DFT results

Calculations on KPrCdSe₃ (space group Cmcm, no. 63) with MACE-MPA-0 (machine-learned potential) yield an energy of formation of -1.35 eV per atom.
With DFT (PBEsol), we obtain for TiNb₂Ru₄Al (space group R3̄m, no. 166) (R3̄m ordering, 50% unlike pairs) a density of states within about 0.4 eV of the Fermi level of 0.534 states/eV per atom and an energy relative to the R-3m order with 100% unlike pairs of 12.25 meV/atom.